When Zn at the Σ5 (210)[001] symmetric tilt grain boundary in bcc Mo (1.13 solute atoms per nm²) is calculated with RPBE (remark: the same calculation in r2SCAN missed its lab check), the segregation energy from its most stable site in bulk Mo (negative if bound) (most stable site) is -0.52 eV.